Computed values

hafnium substitution for nickel at the NiSi(101)/Si(111) interface, 1.95×10¹⁴ per cm² / HSE06 hybrid DFT (remark: another sort of site lies lower; a lone dopant may differ; an idealized interface; the same calculation in r2SCAN failed its lab check) / n-type SBH 0.63 eV / ΦBp 0.53 eV
YGe contact on AlN (0001) / r2SCAN with HSE06 band edges (remark: this method failed its lab check) / electron barrier height 2.17 eV / hole barrier height 3.44 eV
P63/mmc NbSe2(0001) on P63/mmc WS2(0001) / r2SCAN+rVV10 with HSE06 band edges (remark: this method failed a lab check: a barrier's change between two metals on one substrate) / electron barrier height 1.36 eV / hole barrier height 0.14 eV
film of MAX-phase Ti2AlN (0001) on orthorhombic Sb2S3 (101) / r2SCAN+rVV10 with HSE06 band edges (remark: this method failed a lab check: a barrier's change between two metals on one substrate) / electron barrier height 1.08 eV / hole barrier height 0.70 eV